With RPBE on rescaled r2SCAN geometries, we obtain for a free-standing 4.98 nm thick (111) film of Ag (Fm-3m) (21 atomic layers) an electronic density of states at the Fermi energy, N(EF) of 0.282 states/(eV atom).